Calculated properties

Crystal  Space group  Case  Functional  Remark  Result
MnV2O2F8  C2/m  at 1 GPa  rev-vdW-DF2  -  maximum local spin moment 4.354 μB
NaTbO2  R-3m  -  hybrid DFT (HSE06)  -  maximum local spin moment 5.881 μB
PbMoF6  P312  +3% uniaxial strain along [0001], other dimensions held  DFT (LDA)  -  maximum local spin moment 1.621 μB
H6VO3F3  R3m  -  hybrid DFT (HSE06)  -  maximum local spin moment 1.873 μB; median optical transition energy E_med 15.78 eV
GdInS2  R-3m  -  MS1  -  maximum local spin moment 6.840 μB
Au2CoGeS4  Pmn21  spins alternating (001) planes  DFT (r2SCAN)  -  maximum local spin moment 2.348 μB; energy relative to the ferromagnetically initialized state 12.51 meV per Co atom
vanadium dioxide(R)  -  uniaxially strained by -2.25% along [110]  HSE12  -  maximum local spin moment 0.888 μB
CoAl2SO8  Cmmm  +1.6% biaxial strain in the (001) plane  DFT (r2SCAN)  -  maximum local spin moment 0.774 μB; average in-plane normal stress (+ tensile, − compressive) 6.680 GPa
RaMoF6  R-3m  -2% (11-20) biaxial strain  mBEEF  -  maximum local spin moment 1.730 μB
RbCr5S8  C2/m  -  AM05  -  maximum local spin moment 3.066 μB
Mn2CrSe4  P-42m  -  hybrid DFT (HSE06)  doubtful  maximum local spin moment 4.315 μB
Li2BaCrO4  I-42m  spins 90° spiral  hybrid DFT (HSE06)  -  maximum local spin moment 1.866 μB; energy relative to the ferromagnetically initialized state 0.678 meV per Cr atom
delta-Gd6UO12  -  -  PBEsol+U  -  maximum local spin moment 6.830 μB
Y5CoHg4  P4/mmm  pressurized to 2 GPa  DFT (r2SCAN)  doubtful  maximum local spin moment 1.600 μB
Sr2YCo3O8  I4/mcm  -  DFT (r2SCAN)  -  maximum local spin moment 2.790 μB
V4CdO10  Amm2  -  hybrid DFT (HSE06)  -  maximum local spin moment 0.776 μB
Ba2Co3Sb2O2  I4/mmm  -  hybrid DFT (HSE06)  doubtful  maximum local spin moment 2.683 μB
BaNiS2O8  R-3  using the BaNiSe2O8 cell parameters  DFT (r2SCAN)  -  maximum local spin moment 1.752 μB; median optical transition energy E_med 12.13 eV
ZnNiO2  Pmmm  -  LDA+U  -  maximum local spin moment 1.698 μB
CsTiSe2  C2/c  -2% (100) biaxial strain  hybrid DFT (HSE06)  -  maximum local spin moment 0.902 μB; E(ε) − E(0) 3.725 meV/atom; average in-plane normal stress (+ tensile, − compressive) -0.753 GPa
MgMn2Cl6  C2/m  -  DFT (r2SCAN)  not the ground state  maximum local spin moment 4.568 μB
FeZn3O4  Amm2  120° magnetic spiral  PBEsol+U  -  maximum local spin moment 3.733 μB; energy relative to the FM-initialized state -8.268 meV per Fe atom
C12H20CoN2O12  C2/m  -  vdW-DF-C09  -  maximum local spin moment 2.651 μB
LuVPO  Pmma  using the LuVAsO cell parameters  DFT (r2SCAN)  -  maximum local spin moment 2.098 μB